Formula  Symmetry  Case  Theory  Remark  Result
gaseous Ru(dmae)2  -  name: bis(2-dimethylaminoethoxo)ruthenium  ωB97M-V//ωB97X-D3(BJ)  -  ruthenium 4d content of the orbital containing the added electron in the relaxed negative ion 72 %; ruthenium 5s content of the orbital containing the added electron in the relaxed negative ion 18 %; root-mean-square radius of the excess electron's orbital at the optimized anion geometry 1.7 angstrom
zinc-blende Si<sub>0.5</sub>Ge<sub>0.5</sub>  F-43m  W<sub>i</sub>, atomically ordered alloy, net magnetization 1 μB/cell (q = +1), 0 μB/cell (q = 0)  HISS  from an extrapolated curve; such barriers missed their lab check, and real ones can be far lower  classical thermal barrier for hole capture from the 1D configuration-coordinate model, starting charge state 0 0.46 eV
C  Fd-3m  In on C's site  r2SCAN with HSE06 band edges  this method missed its lab check  lowest stable charge state -1 e
amorphous mixed oxide of indium, gallium and zinc in the atomic proportions 3:2:1  -  O atom (of a hydroxyl; neighbours Ga at 2.05 Å (which has 6 O), In at 2.26 Å (5 O), In at 2.54 Å (5 O); H at 0.984 Å; 0.98 Å from the defect) at interstitial H (charge +1; as a hydroxyl; nearest metals Ga at 2.4 Å, In at 2.6 Å, Zn at 2.6 Å, Ga at 2.8 Å and In at 3.1 Å)  r2SCAN  not checked against measurements; a learned potential made the glass; without the cell's charged background, about 0.2 eV higher per unit of positive charge; with the core hole its sign may differ  O 1s binding energy shift without final-state effects, relative to the O average in the defect-free film 0.61 eV; initial-state chemical shift of the O 1s XPS binding energy from the same atom's defect-free value 0.99 eV
CaSi  Cmcm  Si_Ca–V_Ca defect complex  PBEsol  not checked against measurements  pair binding energy for Ca vacancy and Si on Ca's site (positive means attraction) 0.14 eV
gas-phase reaction ZnH(iBu) → Zn + isobutane  -  -  ωB97M-V//PBE0-D3(BJ)  not checked against measurements  reaction enthalpy change, ΔH<sub>rxn</sub> (298 K) -41.3 kJ mol⁻¹; Gibbs free energy change of the reaction at 298 K and 1 bar -72 kJ mol⁻¹; Gibbs free energy change of the reaction at 500 K and 1 bar -93 kJ mol⁻¹; Gibbs free energy change of the reaction at 700 K and 1 bar -114 kJ mol⁻¹
Ge–H bond scission by OH⁻(aq) in the SiGe model cluster GeH<sub>2</sub>(SiH<sub>3</sub>)–H  -  reactants plus 3 explicit H2O, etchant conc. 1 M, direct non-adduct route  ωB97M-V/SMD//B3LYP-D4  this method missed its lab check  reactant complex (RC) electronic energy relative to infinitely separated reactants -17.8 kJ mol⁻¹; relative electronic energy of the bond-cleaved intermediate with a new group on the central atom (separated reactants as zero) 59.9 kJ mol⁻¹; electronic energy change from the isolated reactants to transition state 2 (hydrogen transfer) 71.7 kJ mol⁻¹; ΔE<sub>elec</sub> of the product complex vs. separated reactants -5.4 kJ mol⁻¹
cubic GaAs  -  Cr<sub>Ga</sub>, μ<sub>tot</sub>(q = 0) = 3 μB, μ<sub>tot</sub>(q = -1) = 4 μB  HISS  such values missed their lab check  vertical photoluminescence energy for electron capture at charge 0 1.04 eV; vertical photoionization energy for electron emission from charge state -1 1.34 eV; vertical emission energy for radiative capture of a hole by the defect in charge state -1 0.38 eV; vertical hole photoionization energy of the defect in charge state 0 0.68 eV
surface reaction CH<sub>3</sub>NCCH<sub>2</sub>_ads → CH<sub>3</sub>N_ads + CH<sub>2</sub>C_ads at the Al/Ni-terminated (110) surface of NiAl  -  -  optB88-vdW//rev-vdW-DF2  the same calculation in rev-vdW-DF2 missed its lab check  forward activation barrier from the adsorbed reactant 1.18 eV; apparent activation energy relative to the gas-phase reactant -0.73 eV
amorphous InGaZnO<sub>4</sub> (a-InGaZnO<sub>4</sub>)  -  H atom (neighbours Zn at 1.67 Å (which has 2 O), Zn at 1.75 Å (4 O); nearest O at 2.66 and 2.82 Å; H at 1.80 Å) at an O vacancy holding two H (charge +1; as two H on metals; the missing O was bonded to 1 Ga and 2 Zn; nearest metals Zn at 1.7 Å, Zn at 2.6 Å, Ga at 3.5 Å, Zn at 3.5 Å and Zn at 3.5 Å)  HSE06 on r2SCAN geometries  a learned potential made the glass; this form is never the stable one in HSE06  s-like net spin within the atom's PAW radius 0.127 electrons
solution-phase reaction H<sub>3</sub>PO<sub>4</sub> + Ge(OH)<sub>3</sub>(OGeF<sub>2</sub>(OH)) = P(O)(OH)<sub>2</sub>(OGeF<sub>2</sub>(OH)) + Ge(OH)<sub>4</sub> (forward direction, solvent: water)  -  solutes in molecular (undissociated) form, 1 M in pure water, implicit solvation only  DLPNO-CCSD(T)/CBS//B3LYP-D4 plus ωB97M-V/SMD solvation  checked against only a few measurements  Gibbs free energy of reaction at 25 °C 15.7 kJ mol⁻¹
gas-phase dissociative attachment (e + ZrCl(OH)<sub>3</sub> → OH + ZrCl(OH)<sub>2</sub>⁻)  -  -  CCSD(T)//ωB97X-D3(BJ)  not checked against measurements  E<sub>th</sub> (thermochemical, 0 K) 4.70 eV
amorphous In-Ga-Zn oxide (In:Ga:Zn = 1:3:2)  -  O atom (bonded to 2 Ga and 1 Zn; 3.49 Å from the defect) at interstitial H (charge +1; as a hydroxyl; nearest metals Zn at 2.5 Å, In at 2.5 Å, Ga at 2.5 Å, Zn at 2.6 Å and In at 2.7 Å)  r2SCAN  such values missed their lab check; a learned potential made the glass  ¹⁷O C_Q 3.47 MHz; electric-field-gradient (EFG) asymmetry η 0.10
aqueous conversion of [Ta(SO4)2(OH)(H2O)3] (dodecahedral, singlet, ligand bound by 4 sulfuryl O) to [Ta(SO4)2(OH)(H2O)4] (pentagonal bipyramidal, singlet, ligand bound by 2 sulfuryl O)  -  balanced by liquid water; ligand, in any protonation state: sulfate  r2SCAN-D4/SMD//B3LYP-D4 with no outer waters  not checked against measurements  ΔG⦵ at 25 °C 5.1 kJ mol⁻¹
appearance of H⁺ from gaseous GeH<sub>2</sub> under electron impact (co-products: GeH + 2 e⁻)  -  -  PBE0-D3(BJ)//ωB97X-D3(BJ)  not checked against measurements  E<sub>th</sub> (thermochemical, 0 K) 16.45 eV
wurtzite GaN co-doped with Zn (4.17% of cation sites) and Ta (2.08% of cation sites)  -  cell and ions relaxed to zero stress, one Ga<sub>45</sub>Zn<sub>2</sub>TaN<sub>48</sub> SQS cell, single ferroelectric domain  HSE06  not checked against measurements  33 component of the piezoelectric stress tensor e 0.79 C m⁻²; 31 component of the piezoelectric stress tensor e -0.41 C m⁻²; 15 component of the piezoelectric stress tensor e -0.28 C m⁻²; piezoelectric stress constant e<sub>31</sub>,f of a clamped thin film -0.61 C m⁻²
2,2,6,6-tetramethyl-3,5-heptanedione (enol) adsorbed on Ru(0001), with a full layer of H in fcc hollows  -  adsorbed as the whole molecule, 0.63 per square nanometre  vdW-DF2  not checked against measurements  adsorption energy, defined as E(adsorbate/surface) − E(surface) − E(free adsorbate) -0.65 eV
gas-phase oxidative addition IrCp(CO) + CH3OH → IrH(CH3O)Cp(CO)  -  -  PBE0-D3(BJ)//ωB97X-D3(BJ)  the same calculation in ωB97M-V missed its lab check on transition metals' reaction enthalpies; strong spin-orbit coupling is left out  enthalpy change from reactants to products at 298 K -131.3 kJ mol⁻¹
CdTe  F-43m  non-dissociated 60° dislocation, slip vector 1/2⟨110⟩ on (111), dislocation line ∥ ⟨110⟩, minimum-energy core of those found, 22 Å between the two cores of the dipole  r2SCAN  not checked against measurements; a split core, whose energy depends on the cell; depends a little on where the elastic correction puts the line  E<sub>core</sub> (r<sub>c</sub> = b, mean of Cd and Te cores) 0.240 eV/Å
reaction Ru(tmm)(CO)3* → Ru(tmm)(CO)2* + CO* on Ru/Si-terminated CsCl-type RuSi(110)  -  tmm: trimethylenemethane  r2SCAN+rVV10//rev-vdW-DF2  this method puts whole depositions too far uphill  ΔE<sub>r</sub> (each adsorbed species calculated separately) -2.47 eV
amorphous HfO<sub>2</sub> with 6.7 OH per 100 Å² of surface  -  reaction O-H* + HfCl4 → O-HfCl3* + HCl at a full inhibitor layer of (dimethylamino)trimethylsilane (bound by SiMe3(NMe2) + H* → SiC3H9* + C2H7N; 2.5 per nm²), less one molecule per cell,, surface cell area 1.19 nm², p = 10 Pa  transition-state theory on optB88-vdW//r2SCAN+rVV10  not checked against measurements; from a constrained structure, not a true saddle; one patch of a glass that a learned potential made; other bonds change too; the products lie above the transition state; with estimated vibrations  log10 of the net turnover frequency in s⁻¹ at 150 °C, neglecting competing reactions -2.9; log10 of the net turnover frequency in s⁻¹ at 250 °C, neglecting competing reactions 0.2; log10 of the net turnover frequency in s⁻¹ at 350 °C, neglecting competing reactions 2.3
HfP<sub>2</sub>  Pnma  crystal structure from r2SCAN, cell edges b, a, c in order of increasing length  LAK + Boltzmann transport with a constant mean free path  the same calculation in r2SCAN missed its lab check; the mean Hall coefficient's sign depends on the scattering that is assumed; so anisotropic that a polycrystal's value can lie far from the mean  apparent Hall density at T = 295 K based on the magnitude of the average R<sub>H</sub> 1.23 ×10²² cm⁻³; Hall mobility at 295 K divided by the mean free path in nm 0.821 cm²/(V s)
N2 adsorbed on Co/Si-terminated CoSi(100)  -  -  optB88-vdW//rev-vdW-DF2  the same calculation in rev-vdW-DF2 missed its lab check on binding energies  harmonic Gibbs free energy of adsorption at 10 Pa and 200 °C 0.13 eV; harmonic Gibbs free energy of adsorption at 10 Pa and 300 °C 0.35 eV; harmonic Gibbs free energy of adsorption at 10 Pa and 400 °C 0.57 eV
clean molybdenum (110) surface  -  MoCl5 adsorbed on a full inhibitor layer of CF3COOH (bound by CF3COOH → C2OF3* + O* + ½ H2; 3.9 per nm²), less one molecule per cell,, 1.54 nm² supercell  r2SCAN+rVV10  not checked against measurements; the inhibitors move aside, over an unknown barrier  ΔE<sub>ads</sub> for the molecularly adsorbed state (negative = stable) -2.51 eV